crystal, symmetry, method, remark, result
Mg-Hf-Pt compound MgHf₃Pt₂, Pmc2₁, DFT (r2SCAN), -, mean Bader effective charge QB of Mg 1.54 e; mean Bader effective charge QB of Hf 1.51 e; mean Bader effective charge QB of Pt -3.04 e
Sc-Ir-Ga compound Sc₆IrGa₃, P2₁/m, DFT (r2SCAN), -, mean atoms-in-molecules (AIM) basin volume for Sc 12.6 Å³; mean atoms-in-molecules (AIM) basin volume for Ir 32.6 Å³; mean atoms-in-molecules (AIM) basin volume for Ga 28.1 Å³
KCoUSe3, Cmcm, r²SCAN+rVV10 shifted to the HSE06 gap, -, n(0) 2.63; high-frequency dielectric constant ε∞ 6.91; refractive index at 589 nm 3.23; birefringence in the long-wavelength limit 0.550; birefringence at 589 nm 1.522; photon energy at which the direct absorption coefficient reaches 1 μm⁻¹ 1.83 eV
Pd-Pt-Bi compound PdPtBi, C2/m, DFT (r2SCAN), -, width of the energy range where the principal components of Re ε differ in sign 0.00 eV; mean imaginary part of the interband dielectric function from 800 to 2500 nm 41
W2MoS6, P-6m2, r²SCAN+rVV10, -, mean atoms-in-molecules (AIM) basin volume for W 12.7 Å³; mean atoms-in-molecules (AIM) basin volume for Mo 12.3 Å³; mean atoms-in-molecules (AIM) basin volume for S 21.7 Å³
yttrium copper silicide Y₃Cu₂Si₃, Cmcm, DFT (r2SCAN), -, resistivity–mean free path product along the worst axis 38.1 ×10⁻¹⁶ Ω m²
Li-Hf-Au compound LiHfAu, P4/nmm, DFT (r2SCAN), -, unscreened Drude plasma energy 4.65 eV; smallest principal Drude plasma energy ħω_p 4.16 eV; position of the lowest plasmon resonance 12.56 eV; total solar absorptance of an opaque surface 44 %; visible light transmittance of a 10 nm film 20 %; width of the energy range where the principal components of Re ε differ in sign 0.00 eV
Ca₂LaFe₂GaO₈, Pm, r²SCAN+U shifted to the HSE06 gap, -, photon energy at which the direct absorption coefficient reaches 1 μm⁻¹ 3.92 eV; calculated offset of the absorption onset above the band gap 0.45 eV; photon energy at which the direct absorption coefficient reaches 10 μm⁻¹ 4.37 eV; direct contribution to the absorption coefficient at 589 nm 0.00 per μm; ideal PCE at 0.5 μm absorber thickness (direct transitions only) 0.3 %
rubidium thallium copper bromide RbTlCuBr₄, P-1, r²SCAN+rVV10, -, hole mass 7° off the ab-plane normal 2.1 mₑ; mh* (6° from b) 3.8 mₑ; hole mass 7° off the bc-plane normal 9.2 mₑ
Y-Ni-Pd compound Y₂NiPd, P2₁/m, DFT (r2SCAN), -, resistivity–mean free path product along the worst axis 22.3 ×10⁻¹⁶ Ω m²
zirconium niobium arsenide ZrNbAs, Pnma, DFT (r2SCAN), -, occupation n_4p per As atom 3.6; centroid of the occupied As 4p PDOS (EF = 0) -4.65 eV
CsKCuAs, P21/m, r²SCAN+rVV10, -, mean Bader effective charge QB of Cs 0.67 e; mean Bader effective charge QB of K 0.74 e; mean Bader effective charge QB of Cu -0.10 e; mean Bader effective charge QB of As -1.31 e
calcium palladium germanide Ca₄PdGe, C2/c, DFT (r2SCAN), -, "optical dielectric constant (real part, 633 nm) -3.2; imaginary relative permittivity (2nk) at 633 nm 14"
TmOCl, R-3m, r²SCAN+rVV10, 4f levels left out, calculated minimum vertical gap between the valence and conduction bands 5.48 eV
Mg-Zr-Al compound MgZr₂Al₃, R-3m, DFT (r2SCAN), -, Zr-4d N(EF) per eV per Zr atom 1.10; Al-3p N(EF) per eV per Al atom 0.092
V4O3F9, P1, r²SCAN+U, -, VBM offset between the two spin channels 2.52 eV; energy separation between the spin-up and spin-down conduction band minima 1.04 eV